Computed values

According to DFT (PBE), VFeNiSi in I-4m2 has an enthalpy of formation of -0.39 eV/atom.